Simulation summary

[DFT-LDA] NbCu2 (P6/mmm) (remark: doubtful): near-Fermi-level density of states (DOS, window half-width ≈ 0.4 eV) = 0.330 states/eV per atom
[HISS+SOC] Ge2SbTe2Se (Pm): near-Fermi-level density of states (DOS, window half-width ≈ 0.4 eV) = 0.184 states/eV per atom
[SOGGA] Sc2TiRh5B2 (P4/mbm), Sc-site La (LaSc), 1 out of 8: near-Fermi-level density of states (DOS, window half-width ≈ 0.4 eV) = 0.344 states/eV per atom
[r2SCAN meta-GGA] ordered Zr0.25Ti0.75Pd3 (P-3m1): near-Fermi-level density of states (DOS, window half-width ≈ 0.4 eV) = 0.440 states/eV per atom, alloy formation enthalpy from the P63/mmc parent compounds TiPd3 and ZrPd3 = 7.836 meV per atom